Simulation summary

With LAK on r2SCAN geometries, we obtain for an O atom (bonded to 1 In, 1 Ga and 1 Zn; 3.84 Å from the defect) at interstitial H (charge -1; as a hydroxyl; nearest metals Zn at 2.4 Å, Zn at 2.4 Å, Ga at 2.5 Å, In at 2.9 Å and Ga at 2.9 Å) in low-density a-InGaZnO4 model with ρ = 5.53 g·cm⁻³ (remark: such values missed their lab check; a learned potential made the glass; metals trap two of the electrons, and in HSE06 such forms are almost never as stable as charge +1; includes a lasting rearrangement of the glass) a ¹⁷O NMR quadrupolar coupling parameter C_Q of 4.91 MHz.